Calculated properties

Compound, Symmetry, Functional, E_form [eV per atom]
Rb13Fe4O17, P-1, r2SCAN+U, -1.46
La2MgCoO6, R-3, r2SCAN+U, -2.88
PbAuCl2F, Cmme, HSE06, -1.19
YAgTe2, R-3m, r2SCAN+rVV10, -1.02
Ba3LaAs3, R3c, r2SCAN+rVV10, -1.51
Re2TcC, P-6m2, PBE, -0.02
KAcS2, P63/mmc, HSE06, -2.08
CaMo2B6, P6/mmm, PBE, -0.34